Computed values

| crystal | space group | method | remark | energy of formation [eV per atom] |
|---|---|---|---|---|
| thallium bismuth telluride (TlBiTe₂) | R3̄m | DFT (r2SCAN) | - | -0.36 |
| SnSc₂CdO₆ | P6̄m2 | DFT (PBE) | doubtful: it includes the strain energy of another functional's geometry | -2.13 |
| GeSiO4 | P312 | MACE-MPA-0+D3(BJ) (machine-learned potential) | - | -2.37 |
| In₂Cu₃Ni₃ | Pmm2 | DFT (PBEsol) | - | -0.07 |